Calculated properties

| Formula | Functional | Remark | Result |
|---|---|---|---|
| InP/GaP1−xSbx (x = 0.6875), strained to InP (110) | HSE06 + SOC | the electron barrier from the first layer into the second and hole barrier from the first layer into the second missed their lab checks | ΔEc (second layer relative to the first layer) 0.450 eV |
| GaAs/In0.4375Al0.5625P on GaAs(110) | HSE06 + SOC | - | ΔEc (second layer relative to the first layer) 0.161 eV |
| InAs/InP1−xSbx (x = 0.3125), strained to GaSb (001) | HSE06 + SOC | - | ΔEc (second layer relative to the first layer) 0.431 eV; calculated band gap Eg of the second layer 0.573 eV |
| In0.4375Al0.4375Ga0.125P0.625Sb0.375/In0.125Al0.875P0.5625Sb0.4375, strained to InP (001) | HSE06 + SOC | the electron barrier from the first layer into the second and hole barrier from the first layer into the second missed their lab checks | ΔEc (second layer relative to the first layer) -0.140 eV |
| GaSb/In0.6875Al0.25Ga0.0625P0.375Sb0.625, strained to InAs (110) | HSE06 + SOC | - | ΔEc (second layer relative to the first layer) -0.119 eV; calculated band gap Eg of the second layer 0.828 eV |
| Si1−xSnx (x = 0.09375)/Si1−xGex (x = 0.40625), strained to Si0.25Ge0.75 (001) | HSE06 + SOC | the electron barrier from the first layer into the second missed its lab check | ΔEc (second layer relative to the first layer) 0.124 eV; ΔEv (first layer relative to the second layer) -0.142 eV; calculated band gap Eg of the first layer 0.804 eV |
| In0.4375Al0.5625As0.4375P0.5625/In0.3125Ga0.6875As on GaAs(001) | HSE06 + SOC | - | ΔEc (second layer relative to the first layer) -0.422 eV |
| GaP1−xSbx (x = 0.6875)/AlP1−xSbx (x = 0.5625), strained to InP (001) | HSE06 + SOC | - | ΔEc (second layer relative to the first layer) -0.042 eV; calculated band gap Eg of the first layer 0.926 eV |
| AlAs1−xPx (x = 0.3125)/InxAl1−xP (x = 0.4375), strained to GaAs (110) | HSE06 + SOC | - | ΔEc (second layer relative to the first layer) 0.138 eV |
| In0.25Al0.5625Ga0.1875N/GaN, strained to GaN (0001) | HSE06 + SOC | the electron barrier from the first layer into the second missed its lab check | ΔEc (second layer relative to the first layer) 0.150 eV |
| Si1−xGex (x = 0.25)/Si1−xSnx (x = 0.09375), strained to Si0.75Ge0.25 (110) | HSE06 + SOC | the electron barrier from the first layer into the second missed its lab check | ΔEc (second layer relative to the first layer) -0.120 eV; ΔEv (first layer relative to the second layer) -0.079 eV; calculated band gap Eg of the second layer 0.852 eV |
| Si0.0625Ge0.9375/In0.375Ga0.625P on AlAs0.5P0.5(110) | HSE06 + SOC | this method failed a lab check: barrier for electrons | ΔEc (second layer relative to the first layer) 0.423 eV |